Simulation summary

| compound | space group | system | lab value | method | remark | mean electron mass [m_e] |
|---|---|---|---|---|---|---|
| InGa2AlO6 | R3 | -2.4% biaxial strain in the (0001) plane | - | revTPSS | - | 0.25 |
| ordered In0.5Ga0.5S | - | atomically thin sheet | - | RPBE | - | 0.23 |
| Ba3MgNb2O9 | P-3m1 | - | - | r²SCAN | - | 0.80 |
| rhombohedral ordered GeSe0.5Te0.5 | R-3m | - | - | GGA-PBE | doubtful: the gap is so narrow that the bands may be inverted | 0.11 |
| Cu4NBr | P-43m | - | - | GGA-PBEsol | - | 0.45 |
| Al5P4As | I-4 | - | - | WC | doubtful | 0.31 |
| orthorhombic AlB3N4 | Amm2 | - | - | r²SCAN+rVV10 | - | 0.91 |
| rhombohedral SnHf5N8 | R-3m | - | - | GGA-PBE | - | 0.32 |
| Sn3GeSi2N8 | Pm | +1% biaxial strain in the (100) plane | - | DFT-LDA | - | 0.25 |
| ZrTi3O8 | Immm | +2% biaxial strain in the (001) plane, other dimensions held | - | GGA-PBE | doubtful | 1.03 |
| galena (PbS) | Fm-3m | at 3 GPa | PbS (Fm-3m) at ambient pressure: electron mass = 0.1 m_e | AM05 | doubtful: the gap is so narrow that the bands may be inverted | 0.12 |
| ScGaAl6N8 | C2/m | - | - | GGA-PBE | - | 0.64 |
| orthorhombic BaPbTi2O6 | Amm2 | - | - | GGA-PBEsol | - | 0.75 |
| HfSi3O8 | Immm | - | - | GGA-PBEsol | - | 0.80 |
| trigonal YScAlN3 | P3m1 | - | - | GGA-PBEsol | doubtful: the gap is so narrow that the bands may be inverted | 0.26 |
| orthorhombic Pb2SrTi3O9 | Amm2 | using the Ba2SrTi3O9 cell parameters | - | mBJ | - | 1.05 |
| tetragonal CaNb2O6 | P4_2/mnm | (001)-plane biaxial strain: -3.6%, cell clamped out of plane | - | PW91 | - | 1.16 |
| LaLuAl2O6 | R32 | - | - | GGA-PBE | - | 1.67 |
| Y2Se3 | Pnma | +2% biaxial strain in the (001) plane | - | rev-vdW-DF2 | - | 0.44 |
| monoclinic Cd2P2O7 | C2/m | - | - | r²SCAN | - | 0.42 |
| orthorhombic ordered Mg0.5Zn0.5S0.5Se0.5 | Pmm2 | - | - | GLLB-SC | - | 0.22 |
| InGa3S4 | P3m1 | -1% biaxial strain in the (0001) plane | - | vdW-DF-cx | - | 0.63 |
| CdCl2-type NiCl2 | - | (0001)-plane biaxial strain: -3%, cell clamped out of plane | - | PBE+D3(BJ) | doubtful | 1.48 |
| orthorhombic ordered WSe1.5Te0.5 | Imm2 | - | - | PBE+D3(BJ) | doubtful | 0.44 |